ordered Ba$_{2}$IrAl$_{0.5}$Ga$_{0.5}$ (space group Pm) by r²SCAN+SOC (remark: doubtful: it includes the strain energy of another functional's geometry) → energy of mixing ΔE$_{mix}$ (reference states: Ba$_{2}$IrAl and Ba$_{2}$IrGa, both in space group R3m) -1.033 meV/atom